Calculated properties

Cu (111), bare, reaction [C5H7O2]* + Hf(NMe2)4 → NMe2* + [C5H7O2]Hf(NMe2)3* (Hf(NMe2)4 = tetrakis(dimethylamido)hafnium) at a full inhibitor layer of acetylacetone (enol) (bound by Hacac → C5H7O2* + ½ H2; 2.7 per nm²), supercell area of 1.48 nm²
functional: optB88-vdW//r²SCAN+rVV10
remark: not checked against measurements; an unconfirmed saddle; includes a rearrangement of the surface
ΔE‡ (from the adsorbed state): 0.80 eV

H-Si(111) surface with each top Si atom singly terminated, etch step (*Si)GeHF2 + HF(g) + H2O(g) → *SiH + GeHF3(g) + H2O(g) (HF breaking the last Ge-Si back bond, with H2O as the proton's relay), in-plane cell area of 1.15 nm²
functional: HSE06-D3(BJ)//r²SCAN+rVV10 with a ωB97M-V cluster correction
remark: r2SCAN+rVV10 missed its lab check on barriers
intrinsic activation barrier (referenced to the adsorbed reactants): 2.08 eV
transition-state energy relative to the separated reactants: 1.24 eV
backward barrier from the surface-bound products: 1.69 eV